r2SCAN on r2SCAN+rVV10 geometries gives a free-standing (101) film of 6 cation layers cut from tetragonal (P42/nmc) HfO2 (indexed on a 3.6 × 3.6 × 5.2 Å cell, with 2 H2O taken up on each face, doped with 1 Si for Hf per 45 Å² cell, dopants in the middle layers) (remark: not checked against measurements) a solution energy (taking up α-cristobalite and giving off monoclinic HfO2) of 0.985 eV per Si.
HSE06 ΔSCF on r2SCAN+rVV10 geometries gives a surface O atom (bonded to H and 2 Al, and to Al of the adsorbate; level with the adsorbate-free surface's top heavy atom) beside the adsorbed product of the step O-AlMeCl* + O3 → O-AlCl(CH2-OOOH)* (earlier: AlMe2Cl monomer binds at O-H and loses Me as CH4) on surface-hydroxylated (0001) α-Al2O3 (areal density of bridging OH = 15.3 nm⁻²) (areal coverage of 0.73 per square nanometer) (remark: its lab check passed, but had no case like this; the product may have lower forms) a core-level O 1s binding energy (from the vacuum level of the adsorbate-free surface, calibrated to one measured line) of 536.59 eV and a core-level O 1s binding-energy shift (relative to the substrate's own line) of 2.43 eV.
optB88-vdW//rev-vdW-DF2 gives MoBr4 adsorbed on Mo(110) precovered with 10.7 CO per nm² (1.12 nm² cell) (remark: the same calculation in rev-vdW-DF2 missed its lab check on clean surfaces; it may split as it lands; a ligand has nearly left the adsorbed molecule) an adsorption energy (negative if bound) of -1.80 eV.
DD-RSH-CAM gives Zr-site C in zircon (ZrSiO4) an emission width at 300 K (hole capture at charge -1) of 1.28 eV.
r2SCAN predicts that an O atom (bonded to 1 In and 3 Zn; 2.84 Å from the defect) at an O vacancy holding one H (charge -1; as H on metal; the missing O was bonded to 2 In and 2 Zn; nearest metals Zn at 1.5 Å, In at 1.7 Å, Zn at 2.1 Å, In at 2.5 Å and In at 3.5 Å) in amorphous 2:1:3 indium-gallium-zinc oxide (remark: such values missed their lab check; a learned potential made the glass; it may ionize in a larger cell; metals trap two of the electrons, and in HSE06 such forms are almost never as stable as charge +1) has a quadrupole coupling C_Q of ¹⁷O of 2.17 MHz and a field-gradient asymmetry η of 0.63.
rev-vdW-DF2 predicts that an ordered monolayer of the carboxylic acid C13H26O2 (R-COOH → RCOO* + ½ H2, R = dodecyl) on Cu(110) (clean surface) (3.72 molecules per square nanometre, with 1 in the computational cell) (remark: not checked against measurements) has a work function of the uncoated surface of 4.73 eV.
LAK on r2SCAN geometries gives an O atom (bonded to 2 In and 1 Ga at 1.84 to 2.21 Å) in amorphous 1:4:1 indium-gallium-zinc oxide (sample 6, generated by quenching, no defect introduced) (remark: such values missed their lab check; a learned potential made the glass) a quadrupole coupling C_Q of ¹⁷O of 4.37 MHz.
rev-vdW-DF2 gives the dissociation of adsorbed CH3CH(CH3)OH into CH3CH(CH3)O* and H* on Ru(0001) bearing 2.9 trimethylenemethane per nm² (1.02 nm² cell, tmm: trimethylenemethane) a O-H distance in the transition state (breaking bond) of 1.42 Å, a magnitude of the transition state's imaginary frequency (rigid slab) of 1100 cm-1, a net Bader charge on the adsorbate in the transition state of -0.39 e and a zero-point correction to the forward barrier of -0.23 eV.
r2SCAN gives a defect pair of Sr-site Na and interstitial H in antiferrodistortive strontium titanate (q = 0) a Bader charge of O (one atom 1.9 Å from the defect's centre) of -1.33 e, a Bader charge of O (mean over 3 atoms 2.6 Å from the defect's centre) of -1.29 e, a Bader charge of O (one atom 2.7 Å from the defect's centre) of -1.29 e, a Bader charge of O (mean over 2 atoms 3.0 Å from the defect's centre) of -1.29 e, a Bader charge of Ti (mean over 2 atoms 3.0 Å from the defect's centre) of 2.29 e and a Bader charge of O (one atom 3.1 Å from the defect's centre) of -1.29 e.
PBEsol on HSE06 geometries gives Li on Zn's site next to W on In's site in InGaZnO4 (P2/m) (Ga and Zn ordered in rows, charge 0, spin 1, on the In site with 6 O at a mean 2.19 Å, about C1 symmetry, nucleus: In with 6 O at 2.14 to 2.24 Å, 3.35 Å from the atom with the most spin) (remark: sensitive to the k-mesh; the isotropic part lacks core polarization) an isotropic ¹¹⁵In hyperfine coupling a of 413 MHz and an axial ¹¹⁵In hyperfine coupling b (A∥ = a + 2b) of 2.35 MHz.
RPBE//rev-vdW-DF2 predicts that Al(CH3)2_ad on the mixed Al–Ni termination of NiAl(110) already covered by Ni adatoms at an areal density of 22.4 nm⁻² (lateral cell area: 0.94 nm²) (remark: the same calculation in rev-vdW-DF2 missed its lab check on clean surfaces; an adsorbed state may be short-lived) has a formation energy (against Al(s), CH4(g) and H2(g)) of 0.16 eV and a change in adsorption energy from the clean surface (positive if weaker) of -0.66 eV.
PBEsol on rescaled r2SCAN geometries gives interstitial O in Ti2CN (I4_1/amd) (most stable site, O takes a site of N and pushes that atom out, O next to 6 Ti and 1 C, one N atom moved from its own site to a site of C, host C displaced off the lattice sites, O taken from H2O with release of H2) (remark: not checked against measurements; the lowest interstitial has a host atom off its site, which may take a high barrier to reach; in the undisturbed crystal it would dissolve less, bind to vacancies much more strongly and perhaps move faster) a solution energy (without zero-point energy) of 3.01 eV and a solution energy (with zero-point energy from r2SCAN) of 2.78 eV.
r2SCAN gives interstitial O at the coincidence interface of Si-terminated NiSi2(111) with N-terminated TiN(111) (one solute atom per 0.88 nm², matched at 7:12 surface cells, rotated by 10.9°, TiN strained by -2.8% and -2.8%) (remark: this method missed its lab check; an idealized interface, with no sites tried inside the TiN; the fracture surfaces are metastable; the conductor would break within itself first) a Rice-Wang change in the work of separation per solute atom (negative if embrittling) (solute on the TiN fracture surface) of 2.33 eV and a change in the work of separation per area (solute on the TiN fracture surface) of 0.42 J/m².
r2SCAN-D4/SMD//B3LYP-D4 predicts that Si–N bond cleavage in the silicon nitride cluster model Si(NHSiH3)(OH)2-NHSiH3 by F⁻ with NH4⁺ in aqueous solution (microsolvated by 3 additional H2O, c(preassociated etchant) = 1 mol/L, associative path) (remark: this method missed its lab check) has a Gibbs energy of the product complex relative to the separated reactants (25 °C) of -15.3 kJ/mol.
r2SCAN with semicore states predicts that an O atom (bonded to 3 Ga at 1.84 to 2.03 Å) in amorphous Ga2O3 (defect-free, quenched sample 5) (remark: such values missed their lab check; a learned potential made the glass) has a quadrupole coupling C_Q of ¹⁷O of 5.71 MHz.
dielectric-dependent range-separated hybrid r2SCAN gives Al on Sn's site in free-standing monolayer SnS (puckered) (remark: such values missed their lab check) a transition level above valence band (+1/0) of 1.81 eV, a transition level below conduction band (+1/0) of 1.27 eV, a transition level relative to the vacuum level (+1/0) of -3.86 eV, a transition level above valence band (0/-1) of 2.11 eV, a transition level below conduction band (0/-1) of 0.97 eV and a transition level relative to the vacuum level (0/-1) of -3.56 eV.
rev-vdW-DF2//r2SCAN+rVV10 gives the reaction O-H* + ZnMe2 → O-ZnMe* + CH4 (first ligand exchange) on α-cristobalite SiO2(101) slab with 4.9 single Si–OH groups per square nanometer of surface (lateral cell size 1.63 nm²) (remark: not checked against measurements) an adsorption energy before reaction (negative if bound) of -0.39 eV, a reaction energy (from the separated reactants to the separated products) of -1.17 eV, a reaction energy (from the separated reactants to the adsorbed products, before desorption) of -1.28 eV and a desorption energy of the gaseous product of 0.11 eV.
HSE06 predicts that interstitial Co in ordered In0.25Al0.75As (P-43m) (ordered alloy) (remark: a lower state may be missing; a charge may not be stable; this method missed its lab check) has a highest stable charge of 2 e.
DD-PBE0 on HSE06 geometries gives a defect pair of Ga-site Ca and Ga-site Fe in gallium nitride (GaN) (charge -1, spin 5/2, about Cs symmetry, nucleus: Ga with 4 N at 1.95 to 1.96 Å, 3.16 Å from the atom with the most spin) (remark: the isotropic part lacks core polarization) an isotropic ⁶⁹Ga hyperfine coupling a of 6.75 MHz and an axial ⁶⁹Ga hyperfine coupling b (A∥ = a + 2b) of 0.86 MHz.
HSE06 predicts that a defect pair of substitutional Se and substitutional Sn in silicon (Si) (charge +1, spin 1/2, about C3v symmetry, nucleus: Se with 3 Si at 2.51 Å and 1 Sn at 2.71 Å, part of the defect, 2.51 Å from the atom with the most spin) (remark: probably depends on the cell's size) has a net spin on the atom (in its Voronoi cell) of 0.030 electrons, a net s spin on the atom (in its PAW sphere) of 0.048 electrons, a net p spin on the atom (in its PAW sphere) of -0.025 electrons and a net d spin on the atom (in its PAW sphere) of 0.001 electrons.
r2SCAN ΔSCF gives a Zn atom (with a share of the trapped electrons; neighbours O at 1.88 and 2.01 Å; nearest metal Ga at 2.34 Å; 1.53 Å from the defect) at an O vacancy (charge 0; the missing O was bonded to 2 Ga and 1 Zn; nearest metals Zn at 1.5 Å, Ga at 1.9 Å, Ga at 2.4 Å, Ga at 2.9 Å and Zn at 3.2 Å) in a-Ga-Zn-O (cation ratio Ga:Zn = 1:2) (remark: not checked against measurements; a learned potential made the glass; includes a lasting rearrangement of the glass) a core-level Zn 2p binding-energy shift (relative to its element's mean in the defect-free film) of 0.22 eV.
rev-vdW-DF2 predicts that CH3 adsorbed on Si-terminated CoSi2(111) precovered with 2.7 Me-amd per nm² (1.49 nm² cell, Me-amd: N,N'-dimethylacetamidinate) (remark: this method missed its lab check on clean surfaces; the layer has a lower arrangement that the search missed) has an adsorption energy (negative if bound) of -2.49 eV.
r2SCAN gives selenium-doped AlAs (F-43m) with a dopant concentration of 3.4×10²⁰ atoms/cm³ (1.56% of the arsenic replaced) (periodically repeated neutral impurity with -43m point symmetry, at the pure host's r2SCAN lattice constants) (remark: not checked against measurements) a mean nearest-neighbor distance of Se of 2.559 Å, a displacement of Se from the lattice site of 0.00 Å and a mean nearest-neighbor distance of the replaced atom in the undoped host of 2.459 Å.
r2SCAN molecular dynamics gives one impact of a neutral 50 eV Ar atom on bare W(110) (incident at 30° from the normal, on a line that passes 1.73 Å from W at the top and 0.96 Å from W at the top, slab at 0 K, depths below the host's highest atom, negative above it) (remark: one trajectory, not a mean) a depth of the projectile (at 0.8 fs) of -4.24 Å, a depth of the projectile (at 5 fs) of -3.68 Å, a depth of the projectile (at 9.2 fs) of -3.12 Å, a depth of the projectile (at 13.4 fs) of -2.55 Å, a depth of the projectile (at 17.6 fs) of -1.99 Å and a depth of the projectile (at 21.9 fs) of -1.44 Å.
r2SCAN predicts that B-site Pt in zirconium diboride (ZrB2) (P6/mmm) has a Bader charge of Pt of -1.77 e, a magnetic moment of Pt of 0 μB, a relaxation volume of 17.7 Å³, a shortest Pt-B distance of 2.05 Å and a shortest Pt-Zr distance of 2.65 Å.
r2SCAN gives Sn4Ni3 (C2/m) (Ni3Sn4-type structure, axes b < c < a, β = 105°, in shear on (100) along [010], other stresses relaxed) a true shear stress (at 21% shear strain) of 9.05 GPa, a true shear stress (at 24.5% shear strain) of 9.50 GPa, a true shear stress (at 26.2% shear strain) of 9.47 GPa and a true shear stress (at 28% shear strain) of 6.34 GPa.
CCSD(T)//ωB97X-D3(BJ) predicts that the gas-phase dissociative electron attachment e⁻ + Al(OEt)3 → Al(OEt)2 + OEt⁻ (remark: not checked against measurements) has a thermochemical threshold energy at 0 K of 3.32 eV.
rev-vdW-DF2 + harmonic transition-state theory gives hydrogen ingress at the Ni/Si-terminated (010) face of NiSi (axes b < a < c, the most weakly bound atom of an adsorbed layer of 10.4 H atoms/nm² (6 per cell), with the others left on the surface, from its most stable site on the surface to that up to 2.15 Å deep, no tunneling) (remark: not checked against measurements) a log10 of the rate constant in s⁻¹ (200 °C) of 0.8, a log10 of the rate constant in s⁻¹ (300 °C) of 2.9 and a log10 of the rate constant in s⁻¹ (400 °C) of 4.4.
r2SCAN predicts that a Ga atom (bonded to 5 O; 2.59 Å from the defect) at interstitial H (charge -1; as a hydroxyl; nearest metals Ga at 2.4 Å, Ga at 2.6 Å, Ga at 2.6 Å, In at 2.7 Å and In at 3.4 Å) in amorphous In-Ga oxide (In:Ga = 1:1) (remark: such values missed their lab check; a learned potential made the glass; metals trap two of the electrons, and in HSE06 such forms are almost never as stable as charge +1) has a quadrupole coupling C_Q of ⁷¹Ga of 14.4 MHz and a field-gradient asymmetry η of 0.64.
r2SCAN + transition-state theory with a kT/h prefactor gives an O vacancy near the interface of Al2SiO5 on GaN(0001) (3.0 Å into the amorphous Al2SiO5 from interface 1, the Ga face, (0001), of GaN against Al2SiO5, total charge 0, reaction: the O vacancy + H2 → 2 H on its cations) (remark: one path at one site in one model; may include a change elsewhere in the stack; not checked against measurements) a log10 of the zero-point-corrected forward rate per second (at 125 °C) of 2.8, a log10 of the zero-point-corrected forward rate per second (at 400 °C) of 7.2, a log10 of the zero-point-corrected reverse rate per second (at 125 °C) of -3.4 and a log10 of the zero-point-corrected reverse rate per second (at 400 °C) of 3.5.
DD-r2SCAN gives S on As's site next to interstitial H in zinc-blende GaAs (F-43m) (in its lowest form at each charge) a lowest principal value of the elastic dipole (positive if it expands the crystal) (charge 0) of 0.4 eV, a middle principal value of the elastic dipole (positive if it expands the crystal) (charge 0) of 0.4 eV and a highest principal value of the elastic dipole (positive if it expands the crystal) (charge 0) of 3.7 eV.
r2SCAN+rVV10 gives a single adatom of Cr on a one-layer-thick WSe2 sheet a distance to the nearest Se atom (at its lowest site) of 2.64 Å, a height above the clean surface's outermost atom (at its lowest site) of 1.81 Å, a Bader charge (at its lowest site) of 0.47 e and a magnitude of its Hirshfeld spin moment (at its lowest site) of 4.99 μB.